First-principles data

Formula	Symmetry	System	Functional	Remark	Result
YAsTe	Pnma	-	r²SCAN	-	atomic volume 26 A^3/atom
Sr3TaN3	Cmcm	-	LAK	doubtful	conduction-band effective mass 1.16 m₀
Cr1 Hf1 Ta1	No. 74	-	PBEsol+DMFT	-	computed energy gap 0.0 eV
Ba2 Br1 F2 I1	No. 99	S-on-Br substitution (SBr), site fraction 1/4	GGA-PBEsol	-	computed maximum bandgap in the neighbourhood of the Fermi energy 3.308 eV; computed energy of the lowest unoccupied state relative to the highest occupied state 0.423 eV
TaZn7	Fm-3m	Hg substituting for Zn (next to 12 Zn), 1 in 28	HSE	-	substitutional energy 0.4 eV
V2Ga3Si	Fdd2	-	MACE-MPA-0 (machine-learned potential)	-	atomic volume 16 A^3/atom
Al1 Pd1 Pt6	No. 123	Co-on-Pd substitution (CoPd), site fraction 1/4	DFT-LDA	-	density of states N(E) averaged over approximately EF ± 0.4 eV 0.989 states/eV per atom; DOS spin polarization near EF -9.23 %; net spin magnetic moment per cell 2.755 Bohr magnetons; max. atomic spin moment ms 1.977 Bohr magnetons
Ag2CdSnS4	Pm	-	r²SCAN	-	a 6.783 angstrom; b lattice parameter 4.024 angstrom; lattice constant c 7.276 angstrom
(0 1 0) Ag2 Al2 Cu1 surface	No. 44	3.8-Å-thick slab	GGA-PBEsol	-	computed energy gap 0.0 eV
Cl4 Hg1 Ti2	No. 2	Se-on-Cl substitution (SeCl) (site 2 of 2), site fraction 1/16	HISS	-	net spin magnetic moment per cell 1 Bohr magnetons; max. atomic spin moment ms 1.474 Bohr magnetons
germanium disulphide (GeS2)	No. 7	B-on-Ge substitution (BGe) (site 5 of 6), site fraction 1/12	r²SCAN	doubtful: it includes the strain energy of another functional's geometry	substitutional energy 1.1 eV
Ge1 S5 Sc6	No. 12	-	HSE	-	density of states N(E) averaged over approximately EF ± 0.4 eV 0.356 states/eV per atom
Cs1 Li1 Rb1 Sb1	No. 11	-	GGA-PBEsol	-	maximum zone-centre vibrational frequency of the computational cell 436.1 cm^-1; median ħω of optical transitions 2.734 eV; ΔH_mix relative to Cs2LiSb (Cmcm) and Rb2LiSb (Cmcm) -0.315 meV/atom
IrB3	P63/mmc	(11-20) surface, 7.3 Å film	GGA-PBEsol	-	work function Φ 5.4 eV
CoPt4Ni4	I4/mmm	-	HSE12	doubtful: the cells may be in different spin or electronic states, so their differences needn't come from the stated change	density of states N(E) averaged over approximately EF ± 0.4 eV 0.366 states/eV per atom; DOS spin polarization near EF -21.79 %
Cr1 S6 Sb2	No. 12	-	BEEF-vdW	doubtful: it includes the strain energy of another functional's geometry	E_f -0.3 eV/atom